Computed values

| crystal | space group | case | method | remark | result |
|---|---|---|---|---|---|
| XeF4 | No. 87 | pressurized to 4 GPa | RS-DDH+SOC | - | computed minimum direct band gap 6.171 eV |
| K5BiO5 | C2/m | - | r2SCAN | doubtful | hole effective mass (harmonic mean over directions) 7.570 m_e |
| SrNiSO6 | No. 149 | - | r2SCAN | - | hole effective mass (harmonic mean over directions) 2.553 m_e |
| PbSbSe2I | No. 12 | - | HSE12 | - | computed Eg 1.53 eV |
| Sc4PdAg3 | No. 123 | - | r2SCAN | - | elastic constant C33 119.2 GPa; elastic constant C44 42.64 GPa; Poisson's ratio (Voigt–Reuss–Hill average) 0.346; longitudinal wave velocity of the polycrystalline aggregate 4.620 km/s; polycrystalline shear wave velocity 2.239 km/s; Debye temperature from elastic constants 278.9 K |
| Cd3SeTe2 | No. 139 | - | HSE06 | - | computed Eg 0.00 eV |
| Zn2P2O7 | No. 14 | - | HSE06 | - | computed Eg 5.97 eV |
| Ta2Co3Al3 | P4mm | - | PBEsol+DMFT | - | largest local d moment surviving at long times in the paramagnet 0.207 Bohr magnetons; largest unscreened (instantaneous) d-shell local moment 1.455 Bohr magnetons; quasiparticle mass enhancement 1/Z 1.301 |